Computed values

crystal & symmetry & theory & result \\
\hline
ScMn5Al7 & Imm2 & r2SCAN & mean atoms-in-molecules (AIM) charge on Sc 1.53 e; mean atoms-in-molecules (AIM) charge on Mn -0.90 e; mean atoms-in-molecules (AIM) charge on Al 0.42 e \\
Cr$_{3}$CAs & Cmcm, No. 63 & r2SCAN & As 4p orbital occupancy per atom 3.9; band center ε_4p − E$_{F}$ of occupied As states -4.32 eV \\